Computed values

* Pd6GeSi2 (space group P-6), +3% biaxial strain in the (0001) plane, other dimensions held: PBE (remark: doubtful: the k-mesh, or the interpolation on it, may be too coarse) density of states within about 0.2 eV of the Fermi energy 0.240 states/eV per atom
* TiW (space group Cmmm), -2% biaxial strain in the (001) plane: PBEsol density of states within about 0.2 eV of the Fermi energy 1.399 states/eV per atom, Fermi-surface average of vF 4.115 10⁵ m/s, avg. in-plane stress (+ = tension) -6.501 GPa